formula	space group	expt.	method	remark	result
Na2O7Ti3	P21/m	-	revPBE+D3	the highest polar mode's	TO phonon at Γ 896 cm⁻¹
TeZn	F-43m	zone-centre TO phonon 177 cm⁻¹ (zincblende, bulk sample)	optB88-vdW	-	TO phonon at Γ 170 cm⁻¹
B1 INa	-	zone-centre TO phonon 116 cm⁻¹ (NaCl type, infrared absorption)	vdW-DF3-opt2	-	TO phonon at Γ 122 cm⁻¹
Cu3N	Pm-3m	-	rev-vdW-DF2	the highest polar mode's	TO phonon at Γ 645 cm⁻¹
wurtzite OZn	-	zone-centre TO phonon 410 cm⁻¹ (wurtzite, E1, bulk, Raman)	PBE	the highest polar mode's	TO phonon at Γ 365 cm⁻¹
rock-salt LaS	Fm-3m	-	PBE+D3	-	TO phonon at Γ 267 cm⁻¹
LiH	Fm-3m	zone-centre TO phonon 590 cm⁻¹ (6Li isotope, infrared reflectivity)	HSE06+D3	-	TO phonon at Γ 717 cm⁻¹
perovskite CoF3K	Pm-3m	-	LAK	the highest polar mode's	TO phonon at Γ 453 cm⁻¹
Li3NiCoMnO6	C2	-	r2SCAN+D4	the highest polar mode's	TO phonon at Γ 614 cm⁻¹
rock-salt FLi	-	zone-centre TO phonon 306 cm⁻¹ (295 K, main mode of two-oscillator fit, infrared reflectivity oscillator fit)	AM05	-	TO phonon at Γ 284 cm⁻¹
zinc-blende InSb	F-43m	zone-centre TO phonon 5.21 THz, or 174 cm⁻¹ (single crystal, 298 K)	LAK	-	TO phonon at Γ 167 cm⁻¹
Mg2Si	Fm-3m	zone-centre TO phonon 271 cm⁻¹ (300 K, dispersive Fourier reflection spectroscopy)	BEEF-vdW	-	TO phonon at Γ 275 cm⁻¹
EuF2	Fm-3m	zone-centre TO phonon 194 cm⁻¹ (fluorite, 298 K)	optB86b-vdW	-	TO phonon at Γ 175 cm⁻¹
alpha-MoO3	-	-	r2SCAN+rVV10	the highest polar mode's	TO phonon at Γ 1050 cm⁻¹
diamond-cubic Ge	-	zone-centre TO phonon 300.7 cm⁻¹ (TO and LO equal, Raman), zone-centre LO phonon 301 cm⁻¹ (diamond, 298 K)	revTPSS	-	TO phonon at Γ 292 cm⁻¹; LO phonon at Γ 292 cm⁻¹
chalcopyrite AgGaS2	I-42d	-	HSE06	the highest polar mode's	TO phonon at Γ 360 cm⁻¹
α-Cr2O3	-	-	PBEsol	the highest polar mode's	TO phonon at Γ 626 cm⁻¹
B1 ClLi	-	zone-centre TO phonon 191 cm⁻¹ (table mostly at 300 K)	r2SCAN+D3	-	TO phonon at Γ 213 cm⁻¹
K3SbS4	Cmc21	-	r2SCAN0	the highest polar mode's	TO phonon at Γ 394 cm⁻¹
Al2O4Zn spinel	Fd-3m	-	r2SCAN	the highest polar mode's	TO phonon at Γ 661 cm⁻¹
portlandite (CaH2O2)	-	-	r2SCAN+D3	the highest polar mode's	TO phonon at Γ 3805 cm⁻¹
CdCl2	R-3m	-	PBE+D3	the highest polar mode's	TO phonon at Γ 200 cm⁻¹
zinc-blende GaN	F-43m	zone-centre TO phonon 552 cm⁻¹ (cubic, 298 K, Raman scattering)	r2SCAN0	-	TO phonon at Γ 567 cm⁻¹
LiO8V3	P21/m	-	r2SCAN+D3	the highest polar mode's	TO phonon at Γ 1054 cm⁻¹
3C-GaP	-	zone-centre TO phonon 366.3 cm⁻¹ (zincblende, 300 K, infrared reflection or Raman)	revPBE+D3	-	TO phonon at Γ 367 cm⁻¹
rock-salt SnTe	-	zone-centre TO phonon 3.2 meV, or 25.8 cm⁻¹ (rock salt, 4 K)	r2SCAN	negative for an imaginary frequency, so the structure is unstable in this method	TO phonon at Γ -62.7 cm⁻¹
rock-salt CaO	Fm-3m	zone-centre TO phonon 295 cm⁻¹	r2SCAN0	-	TO phonon at Γ 297 cm⁻¹
scheelite-type BaMoO4	-	-	PBE+U	the highest polar mode's	TO phonon at Γ 788 cm⁻¹
brucite H2MgO2	-	-	revPBE+D3	the highest polar mode's	TO phonon at Γ 3745 cm⁻¹
rock-salt IRb	-	zone-centre TO phonon 77 cm⁻¹	r2SCAN+D3	-	TO phonon at Γ 80.1 cm⁻¹
rock-salt FRb	-	zone-centre TO phonon 155.9 cm⁻¹ (300 K)	PET-OMat, harmonic, on a structure that the potential relaxed and DFT didn't	-	TO phonon at Γ 135 cm⁻¹
double perovskite Cl6Cs2FeNa	-	-	PBE+D3	the highest polar mode's	TO phonon at Γ 235 cm⁻¹